DFT results

1. the gas-phase protolysis Pt(CH3)2(CO)2 + CH3OH → Pt(CH3O)(CH3)(CO)2 + CH4: r2SCAN-D4//ωB97X-D3(BJ) (remark: the same calculation in ωB97M-V missed its lab check on activation energies) activation enthalpy at 298 K (from separated reactants, singlet path) 134.1 kJ/mol
2. amorphous In-Ga oxide (In:Ga = 1:1), Ga atom (neighbours O at 1.83, 1.85 and 1.86 Å; H at 1.64 Å; nearest metal In at 3.17 Å; 1.64 Å from the defect) at an O vacancy holding one H (charge -1; as H on metal; the missing O was bonded to 1 In and 2 Ga; nearest metals Ga at 1.7 Å, In at 2.0 Å, Ga at 3.0 Å, Ga at 3.5 Å and Ga at 3.5 Å): DFT (r2SCAN) (remark: not checked against measurements; a learned potential made the glass; it may ionize in a larger cell; metals trap two of the electrons, and in HSE06 such forms are almost never as stable as charge +1; includes a lasting rearrangement of the glass; without the cell's charged background, about 0.2 eV higher per unit of positive charge; with the core hole its sign may differ) initial-state Ga 1s binding-energy shift (relative to its element's mean in the defect-free film) 0.84 eV, initial-state Ga 1s binding-energy shift (relative to the same atom without the defect) 0.90 eV
3. β-Si3N4(0001) with 6.0 OH and 6.0 NH per nm², ordered monolayer of the aminosilane C15H35NOSi (O-H* + R-SiMe2(NMe2) → O-SiMe2R* + HNMe2, R = 11-hydroxyundecyl), 2 molecules per nm², 1 per cell: BEEF-vdW on rev-vdW-DF2 geometries (remark: not checked against measurements; the uncoated surface has a lower, rebuilt form) reaction energy per molecule (from the uncoated surface and the gas, negative if favourable) -1.56 eV
4. θ-alumina, Mg$_{\mathrm{Al}}$–Si$_{\mathrm{Al}}$ complex, charge +1, spin 1/2, on the Al site with 4 O at a mean 1.77 Å and the Al site with 6 O at a mean 1.93 Å, about C1 symmetry, nucleus: O with 3 Al at 1.77 to 1.90 Å, 3.09 Å from the atom with the most spin: r2SCAN on HSE06 geometries (remark: HSE06, which gave the structure, may spread the hole too far) quadrupole coupling eQVzz/h of ¹⁷O 2.10 MHz, net spin on the atom (in its Voronoi cell) 0.042 electrons
5. beta-Ga2O3 (C2/m), Mg on Ga's site next to S on O's site, charge 0, spin 1/2, on the O site with 3 Ga at a mean 1.91 Å and the Ga site with 6 O at a mean 2.00 Å, about C1 symmetry: PBEsol on HSE06 geometries (remark: this charge is never the stable one) net spin on all the Ga atoms 0.01 electrons, net spin on all the Mg atoms 0.03 electrons, net spin on all the O atoms 0.43 electrons, net spin on all the S atoms 0.53 electrons
6. amorphous In-Ga-O with In:Ga = 1:5, O atom (bonded to 3 Ga; 2.20 Å from the defect) at an O vacancy (charge 0; the missing O was bonded to 1 In and 2 Ga; nearest metals Ga at 1.5 Å, In at 1.8 Å, Ga at 2.3 Å, Ga at 3.2 Å and Ga at 3.4 Å): DFT (r2SCAN) (remark: such values missed their lab check; a learned potential made the glass) quadrupole coupling C_Q of ¹⁷O 5.03 MHz, field-gradient asymmetry η 0.33
7. (Be, Hf)-codoped w-GaN with Be on 4.17% and Hf on 4.17% of cation sites, stress-free, one quasi-random Ga44Be2Hf2N48 cell: r2SCAN+rVV10 (remark: not checked against measurements) longitudinal sound speed along c at open circuit 7.84 km/s
8. pentamolybdenum trisilicide (I4/mcm), one excess Mo atom, having taken the site of one Si, which it pushed off: DFT (r2SCAN) relaxation volume (192-site supercell) 22.5 Å³, distance from the defect atom to the nearest Si atom 2.48 Å
9. substrate-free HfO$_2$ film with a thickness of 6 cation layers, cut parallel to the (001) plane of the polar Pca21 crystal, polar axis c, with 1 H2O taken up on each face per 26 Å² cell, faces named by its polarization as cut: one-shot HSE06 on r2SCAN+rVV10 orbitals and geometries (remark: not checked against measurements; the film left that phase as it relaxed, and what it became depends on the search; sensitive to the arrangement of H; the k-mesh can miss a band edge) electron affinity (polarization's positive face) 1.49 eV, electron affinity (polarization's negative face) 1.96 eV
10. the reaction Al(CH3)3* → Al(CH3)2* + CH3* on Rh(111) precovered with 1.3 acac per nm², 1.57 nm² cell, acac: acetylacetonate: rev-vdW-DF2 (remark: this method missed its lab check on clean surfaces' barriers; the clean surface's cell may differ in width; the top lies below the separated reactants or products) energy of the transition state less that on the clean surface, both relative to the gas 0.04 eV
11. oxidation of the Ge–Si bond in Ge(OH)$_3$-SiH$_3$ (a cluster model of SiGe) by aqueous H$_2$O$_2$ in the presence of F⁻, 3 further explicit waters, etchant at 1 mol/L, its parts already together, multistep oxidation: ωB97M-V/C-PCM//B3LYP-D4 (remark: this method missed its lab check; the change with temperature is unreliable; B3LYP-D4 and ωB97M-V disagree, so the saddle may be misplaced; ωB97M-V's barriers for Ge and SiGe are far above those from measured etch rates) log10 of the Eyring rate per bond in s⁻¹ (80 °C, 1 mol/L of preassociated etchant) -1.1
12. alpha-quartz silica (P3$_2$21), B$_{\mathrm{Si}}$–Cu$_{\mathrm{i}}$ complex, net spin 0 μB at charge 0 and 1 μB at charge -1: DFT (r2SCAN) (remark: one charge is never the lowest (negative U); the carrier changes its orbital on the way; from an extrapolated curve; such barriers missed their lab check, and real ones can be far lower) classical capture barrier from the configuration-coordinate curves (electron capture at charge 0) 0.51 eV, Marcus capture barrier (electron capture at charge 0) 0.44 eV, Marcus capture barrier (hole capture at charge -1) 1.03 eV
13. Mg$_3$CdTe$_4$ (P-43m), Ti$_{\mathrm{Mg}}$, an ordered alloy: DD-RSH-CAM (remark: this method missed its lab check on levels) emission width at 300 K (electron capture at charge +1) 0.32 eV
14. amorphous In-Ga-Zn oxide (In:Ga:Zn = 1:2:1), O atom (bonded to 2 In and 1 Ga; to 3 In and 1 Ga without the defect; 3.09 Å from the defect) at an O vacancy with one H 3.9 Å away (charge -1; as H on metal; the missing O was bonded to 1 In and 2 Ga; the metals nearest to the vacant site are In at 1.4 Å, Ga at 1.7 Å, Zn at 2.2 Å, Ga at 2.8 Å and Zn at 3.6 Å): HSE06 on r2SCAN geometries (remark: such values missed their lab check; a learned potential made the glass; metals trap two of the electrons, and in HSE06 such forms are almost never as stable as charge +1) quadrupole coupling C_Q of ¹⁷O 3.78 MHz
15. reaction MoO$_2$Cl$_2$(a) + H(a) → MoO$_2$Cl(a) + HCl(a) on Si-terminated (112) tetragonal MoSi$_2$ precovered to 7.3 H per nm², 1.24 nm² cell: rev-vdW-DF2 (remark: this method missed its lab check on clean surfaces' barriers; the surface itself rearranges; the layer rearranges into a higher form than its reference, and a lower one may exist; an adsorbed state may be short-lived; it may split as it lands; the barrier may be far too high, as the path may not begin at the reactant's lowest pose) activation barrier from the separately adsorbed reactants 2.91 eV
16. interstitial Si near the interface of Si4O5N2 on Si(001), 0.3 Å into the amorphous Si4O5N2 from interface 1, bonded to 1 N + 3 Si at charge +2, bonded to 1 O + 2 Si at charge -2: hybrid DFT (HSE06) (remark: one site in one model; a charge may be bound only by the small cell; this method missed its lab check) isotropic Si-29 hyperfine coupling of the atom with the most spin (charge state -1) -480.2 MHz